Calculated properties

When Na2SnTeO6 (P-31c, no. 163) is calculated with r2SCAN, the nearest-neighbour Te–O distance is 1.95 Å, the nearest-neighbour Sn–O distance is 2.06 Å and the nearest-neighbour Na–O distance is 2.29 Å.